First-principles data

orthorhombic CrMoN<sub>2</sub> (Pmm2, orthorhombic) | PBE | lowest zone-center optical phonon frequency (negative if imaginary): 169.8 cm^-1
trigonal ordered Ga<sub>0.5</sub>Al<sub>0.5</sub>P (P3m1, trigonal), -1.5% uniaxial strain along [0001] | LDA | lowest zone-center optical phonon frequency (negative if imaginary): 82.94 cm^-1 | mean electronic dielectric constant ε<sub>∞</sub>: 9.439
tetragonal ordered Sc<sub>0.25</sub>In<sub>0.25</sub>Al<sub>0.5</sub>N (I-4, tetragonal), +1% biaxial strain in the (001) plane | PBE | lowest zone-center optical phonon frequency (negative if imaginary): 187.4 cm^-1 | mean electronic dielectric constant ε<sub>∞</sub>: 6.042 | long-wavelength refractive index n<sub>∞</sub> averaged over polarisation directions: 2.458 | birefringence n<sub>∥</sub> − n<sub>⊥</sub> relative to the optic axis: -0.058
monoclinic Ta<sub>6</sub>CN<sub>2</sub> (C2/m, monoclinic) | PET-OMat-S (machine-learned potential) | lowest zone-center optical phonon frequency (negative if imaginary): 81.82 cm^-1